DFT results

When tetragonal Ga₄Ni₅Nb in P4/nmm is calculated with r²SCAN, the bulk modulus B_0 is 185 GPa.